Calculated properties

Calculations on B on Al's site next to O on N's site in wurtzite AlN in P63mc (charge 0, spin 1/2, about Cs symmetry, nucleus: Al with 4 N at 1.88 to 1.93 Å and 1 B at 2.46 Å, 2.46 Å from the atom with the most spin, mean of 2 alike) with HSE06 yield a quadrupole coupling eQVzz/h of ²⁷Al of -2.31 MHz, a field-gradient asymmetry η of 0.40, a net spin on the atom (in its Voronoi cell) of 0.067 electrons, a net s spin on the atom (in its PAW sphere) of -0.001 electrons, a net p spin on the atom (in its PAW sphere) of 0.009 electrons and a net d spin on the atom (in its PAW sphere) of 0.015 electrons.